Calculated properties

Within a mean-field microkinetic model on rev-vdW-DF2 (worse than guessing on published processes), thermal ALD, film: WSi2, starting surface: tetragonal WSi2(112), Si-terminated, pulse sequence: WCl6, SiHCl3, H2 (doses: 10 Pa for 2 s then 100 Pa for 10 s then 100 Pa for 10 s, with 5 s purges) (remark: this model missed its lab check; some by-products' volatility is assumed; saturation is unsure, as dense layers rebuild the surface; no growth of WSi2; that may be false, as this functional puts deposition too far uphill) is found to have a net Si GPC at 300 °C of -0.014 atoms/nm².
thermal ALD of ZrSi2 on Si-terminated ZrSi2(021) (axes c < a < b) from Zr(N(CH3)2)4, then SiH2Cl2 (doses: 10 Pa for 2 s then 100 Pa for 10 s, with 5 s purges) was studied in a mean-field microkinetic model on rev-vdW-DF2 (worse than guessing on published processes) (remark: this model missed its lab check; growth from the precursor alone may be false; the model has no sink for the precursor's carbon, so any that stays limits growth; some by-products' volatility is assumed; saturation is unsure, as dense layers rebuild the surface; unlimited, CVD-like growth from an endless supply of gas, with solid C favoured; the precursor alone deposits more if its residues can form a compound), where its net Si GPC at 400 °C equals 1.4 atoms/nm² and its net Zr GPC at 400 °C equals 0.82 atoms/nm².
Within a mean-field microkinetic model on optB88-vdW//rev-vdW-DF2 (worse than guessing on published processes), the Ti(C6H6)2/SiH2I2 thermal ALD process for TiSi on Si-terminated TiSi(210) (b < c < a setting) (doses: 10 Pa for 2 s then 100 Pa for 10 s, with 5 s purges) (remark: this model missed its lab check; the model has no sink for the precursor's carbon, so any that stays limits growth; some by-products' volatility is assumed; no growth of TiSi, with solid SiC favoured; that may be false, as this functional puts deposition too far uphill) is found to have a net Si GPC at 100 °C of 0.00 atoms/nm², a net Ti GPC at 100 °C of 0.00 atoms/nm², a net Si GPC at 200 °C of 0.00 atoms/nm², a net Ti GPC at 200 °C of 0.00 atoms/nm², a net Si GPC at 300 °C of 0.047 atoms/nm² and a net Ti GPC at 300 °C of 0.024 atoms/nm².
Within a mean-field microkinetic model on optB88-vdW//rev-vdW-DF2 (worse than guessing on published processes), Ti(C6H6)2/Si3H8 thermal ALD of Ti5Si3 (Ti(C6H6)2 dosed first) on Si/Ti-terminated Ti5Si3(0001) (doses: 10 Pa for 2 s then 100 Pa for 10 s, with 5 s purges) (remark: this model missed its lab check; growth from the precursor alone may be false; the model has no sink for the precursor's carbon, so any that stays limits growth; no growth of Ti5Si3; that may be false, as this functional puts deposition too far uphill; the lack of growth may be false, as a ligand can't leave in the model) is found to have a net Si GPC at 100 °C of 0.00 atoms/nm² and a net Ti GPC at 100 °C of 0.014 atoms/nm².